DFT results

Within PBEsol at r²SCAN's lattice, the Al-N pair (AlHf–NO) in orthorhombic HfO$_2$ (hafnium oxide) [Pca2$_1$, no. 29] (charge state +1, 3-fold coordinated O site, C1 symmetry) is found to have a N–O bond length at the defect of 1.410 Å and a mean separation of the defect's aluminum atom from 2 neighbouring oxygen atoms of 1.848 Å. Within r2SCAN, the N-Si pair (NO–SiY) in cubic Y$_2$O$_3$ [Ia$\bar{3}$, no. 206] (defect charge +3, C1 point symmetry) is found to have a N–O bond length at the defect of 1.399 Å, a mean separation of the defect's silicon atom from 3 neighbouring oxygen atoms of 1.647 Å and a total spin magnetic moment of 1 μB.